Simulation summary

| crystal | symmetry | case | method | computed bandgap energy [eV] |
|---|---|---|---|---|
| VIr | C2/m | - | DFT (PBEsol) | 0.00 |
| CoPTe | Pca21 | (010) surface, 17.4 Å film | LAK | 0.67 |
| PdCu₂Sn₂(112̄0) surface | P6̄m2 | 6.6 Å film | DFT (PBEsol) | 0.00 |
| YTi₆Sn₄ | R3̄m | - | DFT (PBEsol) | 0.00 |